Calculated properties

formula  symmetry  system  theory  result  experimental value
CdIn2SnP4  I-4  temperature: 300  r2SCAN+rVV10  κL along the highest-κ direction at 300 K (r2SCAN, BTE) 25.53 W/(m·K); direction-averaged phonon thermal conductivity of the isotopically pure crystal at 300 K from the Boltzmann transport equation with r2SCAN 26.08 W/(m·K); Γ_4ph/Γ_total of heat-carrying phonons at 300 K (r2SCAN, BTE) 20.4 %; Λ at κ_cum/κL = 0.5 (r2SCAN phonon BTE, 300 K) 401.8 nm; aa component of the lattice thermal conductivity tensor at 300 K (BTE with r2SCAN force constants) 25.53 W/(m·K); phonon thermal conductivity along b at 300 K from r²SCAN Boltzmann transport calculations 25.53 W/(m·K)  -
perovskite FeTiO₃  Pnma, no. 62  -  r2SCAN+U  magnetic moment per atom 0.00 μB/atom  -
Cd2 Hg1 Se4 Zn1  I4̄2m, no. 121  -  r2SCAN+rVV10  magnetic moment per atom 0.00 μB/atom  -
P2 Sn1 Zn1  Pmc2₁, no. 26  -  r2SCAN+rVV10  bulk modulus 76 GPa  P2 Sn1 Zn1 (chalcopyrite, I-42d): bulk modulus 69.4 GPa (298 K)
Br1 I2 Li2 Rb1  Pnma, no. 62  -  a symmetry test for polarity (on r2SCAN+rVV10's structure)  intrinsic coercive electric field Ec 0 MV/cm  -
half-Heusler LuPdSb  -  temperature: 300, bands: hse06, carriers: holes, doping: 19  r2SCAN's bands fitted to HSE06's (with spin-orbit coupling)  HSE06 band gap of the underlying bands, including spin–orbit coupling 0.30 eV  -
P1 Sn1  I4mm, no. 107  -  DFT (PBEsol)  rigidity modulus 40 GPa; elastic modulus 101 GPa  -
Li1 N1 Sr1  Pnma, no. 62  temperature: 300  Boltzmann equation in PET-MAD, on a structure that the potential relaxed and DFT didn't  MLIP-BTE fraction of phonon thermal conductivity arising from intermode tunneling at 300 K 10.00 %; four-phonon scattering fraction for heat-carrying phonons at 300 K (BTE, MLIP) 4.0 %; phonon mean free path at 50% cumulative lattice thermal conductivity at 300 K (BTE, machine-learning potential) 40.3 nm; a-axis lattice thermal conductivity at 300 K (BTE, machine-learned potential) 3.83 W/(m·K); lattice contribution to the thermal conductivity along b at 300 K (Boltzmann transport, ML interatomic potential) 4.66 W/(m·K); c-axis phonon thermal conductivity κph at T = 300 K (Boltzmann transport equation, MLFF) 4.81 W/(m·K)  -